PBE0-1/3 gives Ti₂RuNiBi₂ (I4̄2d) (biaxially strained by +1.6% in the (001) plane, cell otherwise fixed) a theoretical minimum direct band gap of 1.766 eV.

TASK predicts that YAgSe₂ (R3̄m) (in the ScAgSe₂ lattice) has a theoretical minimum direct band gap of 2.701 eV.

RS-DDH predicts that Cs₂PbF₆ (Fm3̄m) (in the Cs₂SnF₆ lattice) has a theoretical minimum direct band gap of 8.386 eV.

MS2 gives Cs₂AuH₅ (I4mm) (biaxially strained by -3% in the (001) plane, cell otherwise fixed) a theoretical minimum direct band gap of 1.511 eV.

GW (G₀W₀@HSE06) gives BClBrI (P2₁/m) (under biaxial strain of -1% in the (010) plane) a theoretical minimum direct band gap of 6.714 eV.

rVV10 predicts that C4N4O4Sn (P21/c) has a theoretical minimum direct band gap of 3.532 eV.

DFT-r2SCAN predicts that Pb₃Zn₂Se₂Te₃ (Imm2) has a theoretical minimum direct band gap of 0.992 eV.

evGW0@r2SCAN predicts that K2CdSnI6 (R3) has a theoretical minimum direct band gap of 3.070 eV.